DFT results

With DFT-PBEsol, we obtain for Ag substituting for Ir (next to 3 Ga and 6 Th) in ThIrGa (space group P31m) (1 in 9) a density of states within about 0.4 eV of the Fermi energy of 0.603 states/eV per atom.
With DFT-PBEsol, we obtain for an Al_Fe center in filled skutterudite Fe4LaP12 (25% Al substitution) a density of states within about 0.4 eV of the Fermi energy of 0.174 states/eV per atom.
With DFT-r2SCAN, we obtain for a Si_i× center in Pt2ThSi2 (space group P4/nmm, No. 129) (supercell of 30 atoms) a density of states within about 0.4 eV of the Fermi energy of 0.322 states/eV per atom.
Calculations on a V_Si× center (site 3 of 4) in NbTiSi4 (space group Amm2, No. 38) (supercell of 30 atoms) with vdW-DF-cx yield a density of states within about 0.4 eV of the Fermi energy of 0.332 states/eV per atom.
With DFT-PBEsol, we obtain for a Si_Ni× center in Ni3CoSi8 (space group Pm-3m, No. 221) (supercell of 24 atoms) a density of states within about 0.4 eV of the Fermi energy of 0.269 states/eV per atom.
With DFT-r2SCAN, we obtain for a Bi_Sn center in epsilon-SnCu3 (space group Pmmn, No. 59) (12.5% Bi substitution) a density of states within about 0.4 eV of the Fermi energy of 0.245 states/eV per atom.
With DFT (LDA), we obtain for a Br_Te center in zirconium ditelluride (space group P-3m1, No. 164) (biaxial ε∥ = -0.75% on (0001), doping level 1/18) a density of states within about 0.4 eV of the Fermi energy of 0.368 states/eV per atom.
With DFT-PBE, we obtain for Pt2SiGe (space group Pmc21, No. 26) a density of states within about 0.4 eV of the Fermi energy of 0.249 states/eV per atom.
With DFT-PBE, we obtain for MoW2TaS8 (space group Pmm2, No. 25) a density of states within about 0.4 eV of the Fermi energy of 0.216 states/eV per atom.
Calculations on R8 Ge (space group R-3) with rSCAN yield a density of states within about 0.4 eV of the Fermi energy of 0.102 states/eV per atom.
With DFT-PBEsol, we obtain for a V_Al× center in AlTi6SiC4 (space group P-6m2, No. 187) (supercell of 48 atoms) a density of states within about 0.4 eV of the Fermi energy of 0.399 states/eV per atom.
With DFT-PBE, we obtain for a V_S× center (next to 3 Hf) in MoHfS4 (space group P-6m2, No. 187) (supercell of 24 atoms) a density of states within about 0.4 eV of the Fermi energy of 0.270 states/eV per atom.
With DFT-PBEsol, we obtain for Pt3FeNi4 (space group I4/mmm, No. 139) a density of states within about 0.4 eV of the Fermi energy of 1.162 states/eV per atom, a spin polarization near EF of -43.72 %, a largest on-site spin moment of 3.099 μ_B and an excess enthalpy over a mechanical mixture of P4/mmm NiFe and P4/mmm NiPt of -28.18 meV per atom.
Calculations on a Sc_Ca center in HgCaGeSb2 (space group P-6m2, No. 187) (site fraction 1/6) with TPSS yield a density of states within about 0.4 eV of the Fermi energy of 0.455 states/eV per atom.
Calculations on TaHfC2 (space group R-3m, No. 166) with MS2 yield a density of states within about 0.4 eV of the Fermi energy of 0.265 states/eV per atom.
With rev-vdW-DF2, we obtain for Cu substituting for Si (next to 1 Ni, 5 Pt and 2 Si) in Pt3NiSi4 (space group P21/m) (6.25% Cu) a density of states within about 0.4 eV of the Fermi energy of 0.249 states/eV per atom.
Calculations on a neutral Al vacancy in Y2AlSi2 (space group C2/m) (under +1.5% of biaxial strain in the (001) plane, 35-atom cell) with DFT-PBEsol yield a density of states within about 0.4 eV of the Fermi energy of 0.513 states/eV per atom.
With LAK, we obtain for an O_N center (site 1 of 3) in Hf3CN2 (space group P2/m, No. 10) (25% O substitution) a density of states within about 0.4 eV of the Fermi energy of 0.263 states/eV per atom.
Calculations on V3C2F (space group P-4m2) with DFT (LDA) yield a density of states within about 0.4 eV of the Fermi energy of 0.989 states/eV per atom, a spin polarization near EF of 7.14 % and a largest on-site spin moment of 0.466 μ_B.
Calculations on a P_Ge center in SnGe (space group F-43m, No. 216) (6.25% P substitution) with DFT-PBEsol yield a density of states within about 0.4 eV of the Fermi energy of 0.137 states/eV per atom.
With BLYP, we obtain for YPt2Si2 (space group P4/nmm) a density of states within about 0.4 eV of the Fermi energy of 0.449 states/eV per atom.
Calculations on a neutral Au-on-Sc antisite in ScAuGe (space group P63mc) (36-atom cell) with rSCAN yield a density of states within about 0.4 eV of the Fermi energy of 0.214 states/eV per atom.
Calculations on a neutral Si vacancy (site 3 of 4) in GeSi4C4Sn (space group P3m1) (30-atom cell) with DFT (LDA) yield a density of states within about 0.4 eV of the Fermi energy of 0.198 states/eV per atom.
Calculations on tetragonal FeZr2 with r2SCAN+rVV10 yield a density of states within about 0.4 eV of the Fermi energy of 0.962 states/eV per atom.